[r2SCAN meta-GGA] P occupying a lattice site of Si with additional H near the interface between a film of SiO2 and its Si(001) substrate, located in Si, interface 1 at a distance of 3.7 Å (remark: one site in one model; one charge is only metastable; its depth differs with its charge; the same calculation in HSE06 missed its lab check): ε(+2/+1) − E_VBM, Si = -0.05 eV
[HSE06 hybrid DFT] N(Si)2 dangling-bond defect near the Si(001)/Si2N2O interface, 3.2 Å deep in a-Si2N2O, measured from interface 2 (remark: one site in one model; one charge is only metastable; this method missed its lab check): ε(+1/0) − E_VBM, Si = -1.02 eV, ε(0/-1) − E_VBM, Si = -0.11 eV
[TASK] V_O–H complex near the Si(001)/HfO2 interface, 0.3 Å into the amorphous HfO2 from interface 1, the upper (001) face of Si against HfO2 (remark: one site in one model; a metastable level in HSE06; the same calculation in HSE06 missed its lab check): ε(0/-1) − E_VBM, Si = 0.46 eV
[r2SCAN meta-GGA] V_N–F complex near the Si(001)/Si3N4 interface, located in Si, interface 1 at a distance of 0.1 Å (remark: one site in one model; one charge is only metastable; the same calculation in HSE06 missed its lab check): ε(+2/+1) − E_VBM, Si = -0.24 eV, ε(+1/0) − E_VBM, Si = -0.13 eV